Simulation summary

- MoCrAs2P2 (Cm): rMS-RPBEl (remark: doubtful: it includes the strain energy of another functional's geometry) formation energy per atom -0.3 eV atom⁻¹
- W2MoSiC4 (P3m1): PBEsol+DMFT largest paramagnetic-state d-shell local moment at long times 0.197 μB, max. d-shell μ$_{inst}$ 1.760 μB, m*/m$_{band}$ 1.068